Relaxed structures from a DFT study of interstitial H in amorphous In-Sn-Zn oxide (In:Sn:Zn = 1:1:1)

They can include metastable forms and reference structures, such as a clean host or a free molecule. Learned potentials proposed many of the starting structures, and made any amorphous part.

A periodic cell (HIn20O90Sn20Zn20, charge -1), relaxed in HSE06:
151
Lattice="12.4666 0 0 0 12.4666 0 0 0 12.4666" pbc="T T T"
Sn 6.711 3.275 0.046
In 11.851 2.101 0.093
Zn 0.974 5.565 0.298
O 7.194 9.699 0.324
O 12.236 10.856 0.3
Sn 10.253 11.015 0.327
O 9.076 7.164 0.425
O 8.172 4.614 0.54
O 11.312 5.375 0.542
Zn 1.411 11.822 0.734
O 5.771 12.223 0.718
O 5.408 4.8 0.896
Sn 10.979 7.517 0.854
O 4.063 2.192 0.967
Zn 2.181 2.506 1.06
O 0.532 7.585 1.099
In 8.917 1.347 1.4
Zn 8.017 8.333 1.435
O 8.715 11.741 1.397
O 0.82 1.124 1.543
O 10.457 2.704 1.483
O 10.253 9.366 1.54
O 1.654 4.357 1.676
Zn 3.571 5.26 1.689
O 6.903 2.192 1.754
O 2.027 10.273 1.929
Sn 6.772 10.882 1.93
Zn 6.988 5.46 1.969
O 3.166 7.54 2.035
Sn 5.178 1.099 2.24
In 10.02 4.625 2.196
O 6.605 7.242 2.522
O 4.948 10.072 2.522
O 10.597 6.676 2.711
Zn 4.86 8.167 2.677
Sn 1.425 8.39 2.744
O 3.47 0.303 2.87
O 7.811 9.537 3.063
O 8.176 4.621 3.227
Zn 9.752 9.888 3.398
Sn 3.307 10.904 3.403
O 8.775 1.276 3.507
O 11.77 4.055 3.503
O 6.345 12.189 3.455
In 0.79 1.048 3.648
Sn 1.229 4.655 3.624
O 3.299 4.946 3.716
O 0.825 6.623 3.731
O 12.218 9.066 3.732
O 11.555 12.338 3.708
O 5.319 2.47 3.766
O 1.983 2.721 3.956
In 7.508 2.859 4.029
O 2.606 9.147 4.23
In 7.262 7.974 4.439
Sn 11.425 7.278 4.478
O 1.665 11.829 4.602
O 5.033 7.932 4.722
Zn 12.383 10.781 4.702
Sn 10.066 0.636 4.841
Sn 3.787 3.061 4.809
O 9.692 8.326 4.826
O 9.552 11.147 4.898
Zn 4.112 6.218 4.966
O 9.479 3.126 5.181
O 4.279 10.925 5.329
Zn 6.298 11.305 5.325
Sn 11.283 3.859 5.448
O 11.824 1.802 5.54
O 10.601 5.755 5.552
O 0.768 4.487 5.728
O 4.648 4.564 5.825
O 7.238 6.498 5.931
Sn 3.723 9.007 5.922
O 6.996 3.026 6.047
O 7.266 9.447 6
O 0.098 7.474 6.207
O 3.435 1.736 6.264
In 9.431 9.685 6.416
O 3.172 7.097 6.467
In 2.631 12.14 6.465
O 9.141 0.926 6.609
Zn 9.085 6.184 6.633
O 11.787 10.322 6.551
O 2.178 9.957 6.854
Sn 6.288 4.755 6.962
Sn 8.771 2.879 7.086
In 0.986 5.793 7.32
O 6.468 11.831 7.278
Sn 0.605 8.93 7.396
O 10.715 3.483 7.504
In 6.846 8.074 7.612
O 0.964 0.212 7.685
In 12.191 1.843 7.696
O 8.192 4.744 7.675
O 4.794 9.064 7.702
O 9.04 7.865 7.795
Zn 3.948 2.366 8.008
O 5.616 6.388 8.003
Zn 8.192 12.397 7.995
O 9.433 10.807 8.139
O 5.416 3.491 8.272
O 3.646 11.842 8.29
Sn 3.68 6.85 8.445
O 2.634 5.102 8.546
O 1.724 7.6 8.506
In 11.468 11.349 8.459
O 11.857 6.178 8.632
Sn 5.365 10.853 8.602
O 0.499 3.445 8.72
O 11.767 9.111 8.91
O 10.857 0.804 8.969
O 8.29 2.218 8.953
In 10.405 7.527 9.395
O 6.87 9.434 9.352
O 2.817 1.882 9.484
In 11.181 4.427 9.525
Zn 6.602 2.966 9.619
In 2.138 12.389 9.67
Zn 8.558 10.366 9.899
O 0.462 11.3 9.922
Sn 1.877 3.694 10.13
O 8.213 12.299 10.096
O 9.64 5.757 10.172
Zn 0.795 6.998 10.222
O 4.344 7.177 10.281
Sn 9.527 1.375 10.43
O 5.415 11.555 10.416
O 10.735 2.926 10.859
O 6.584 4.551 10.851
O 0.663 5.177 10.855
O 3.605 3.751 11.018
O 1.639 8.586 11.001
O 10.086 10.163 11.027
In 12.382 9.672 11.056
O 5.771 2.004 11.163
Zn 6.707 0.276 11.328
In 4.686 5.406 11.334
O 11.438 7.758 11.298
In 6.242 8.469 11.275
In 8.043 6.065 11.417
Zn 3.844 1.793 11.465
O 1.199 2.563 11.73
O 2.784 12.32 11.737
O 8.187 1.876 11.923
Zn 4.347 11.192 12.041
O 10.481 0.499 12.115
O 4.533 9.304 12.103
H 10.921 5.134 12.16
O 2.972 6.022 12.414
In 2.966 8.078 12.397

A periodic cell (In20O90Sn20Zn20), relaxed in r2SCAN:
150
Lattice="12.4666 0 0 0 12.4666 0 0 0 12.4666" pbc="T T T"
In 11.827 2.177 0.116
Sn 6.561 3.186 0.109
In 2.707 8.062 0.079
O 8.901 7.041 0.202
O 7.041 9.573 0.242
Zn 0.594 5.418 0.328
O 12.185 10.822 0.346
Sn 10.204 11.007 0.312
O 11.038 5.332 0.497
O 5.699 12.166 0.695
O 8.209 4.27 0.841
Sn 10.834 7.412 0.796
Zn 1.302 11.856 0.784
O 5.438 4.793 0.943
O 4.102 2.226 0.961
Zn 2.197 2.527 1.072
O 0.449 7.555 1.071
Zn 7.891 8.181 1.311
O 8.591 11.706 1.301
In 8.89 1.335 1.412
O 10.115 9.283 1.44
O 0.804 1.175 1.541
O 10.49 2.618 1.623
O 1.625 4.427 1.632
Zn 3.527 5.313 1.617
O 6.843 2.107 1.8
O 1.942 10.242 1.917
Sn 6.707 10.81 1.907
Zn 6.991 5.384 2.06
O 3.045 7.461 2.126
Sn 5.135 1.054 2.278
In 10.042 4.568 2.337
O 6.521 7.186 2.495
O 4.901 10.011 2.576
O 3.387 0.247 2.744
O 10.462 6.698 2.73
Zn 4.775 8.104 2.655
Sn 1.293 8.391 2.764
O 7.789 9.454 2.955
Zn 9.726 9.824 3.339
O 8.158 4.661 3.412
Sn 3.232 10.879 3.398
O 6.29 12.125 3.444
O 8.665 1.203 3.51
O 11.815 4.04 3.534
Sn 1.258 4.698 3.613
In 0.725 1.11 3.667
O 3.318 4.963 3.692
O 0.729 6.642 3.744
O 12.07 9.113 3.711
O 11.498 12.375 3.668
O 5.279 2.403 3.821
O 2.004 2.737 3.881
In 7.457 2.827 4.036
O 2.486 9.15 4.253
In 7.243 7.955 4.397
Sn 11.341 7.288 4.493
O 1.616 11.85 4.583
O 4.996 7.934 4.718
Zn 12.308 10.829 4.686
Sn 10.023 0.657 4.829
Sn 3.753 3.076 4.831
O 9.593 8.308 4.831
O 9.508 11.131 4.819
Zn 4.135 6.209 4.956
O 9.579 2.996 5.158
O 4.245 10.919 5.33
Zn 6.281 11.246 5.278
Sn 11.365 3.842 5.495
O 11.954 1.804 5.557
O 10.606 5.723 5.569
O 0.862 4.529 5.735
O 4.645 4.563 5.838
O 7.217 6.497 5.924
Sn 3.658 8.991 5.898
O 7.208 9.467 5.964
O 7.015 2.968 6.073
O 0.082 7.569 6.187
O 3.394 1.751 6.297
In 9.403 9.732 6.39
In 2.613 12.164 6.449
O 3.143 7.052 6.465
O 11.739 10.408 6.548
Zn 9.071 6.172 6.605
O 9.209 0.886 6.666
O 2.183 10.028 6.867
Sn 6.288 4.722 6.971
Sn 8.811 2.859 7.09
In 1.147 5.946 7.239
O 6.449 11.857 7.244
Sn 0.576 9.03 7.399
O 10.773 3.473 7.519
O 8.21 4.727 7.639
In 6.867 8.038 7.57
O 0.979 0.196 7.734
In 12.241 1.845 7.722
O 9.053 7.873 7.74
O 4.728 9.023 7.724
Zn 4.002 2.285 8.044
O 5.626 6.373 8.02
Zn 8.138 12.441 8.024
O 9.376 10.846 8.131
O 5.422 3.478 8.311
O 3.672 11.964 8.312
Sn 3.764 7.027 8.506
O 1.81 7.766 8.499
Sn 5.324 10.873 8.524
In 11.396 11.378 8.525
O 12.016 6.247 8.618
O 2.686 5.286 8.695
O 0.61 3.427 8.758
O 8.259 2.173 8.945
O 11.72 9.15 8.901
O 10.885 0.867 9.07
In 10.41 7.506 9.334
O 6.898 9.397 9.29
O 2.858 1.916 9.547
In 11.361 4.439 9.513
Zn 6.622 3.007 9.672
In 2.076 12.44 9.682
O 9.665 5.642 9.873
Zn 8.548 10.336 9.867
O 0.433 11.298 9.965
O 8.124 12.263 10.121
Sn 1.994 3.801 10.168
Zn 0.827 6.998 10.153
O 4.686 7.376 10.324
Sn 9.472 1.379 10.467
O 5.353 11.197 10.5
O 10.54 3.08 10.949
O 0.67 5.21 10.875
O 3.759 3.816 11.016
O 6.789 4.522 10.985
O 1.603 8.579 10.961
O 10.09 10.23 10.965
O 5.73 1.909 11.115
In 5.78 9.095 11.125
In 12.328 9.644 11.069
In 4.876 5.495 11.343
O 11.349 7.734 11.262
Zn 6.647 0.19 11.365
Zn 3.807 1.828 11.456
In 9.074 5.141 11.708
O 1.199 2.672 11.756
O 2.67 12.441 11.77
O 8.115 1.838 11.948
O 10.464 0.527 12.136
Zn 4.105 11.303 12.229
O 3.131 6.078 12.321
O 4.2 9.428 12.372
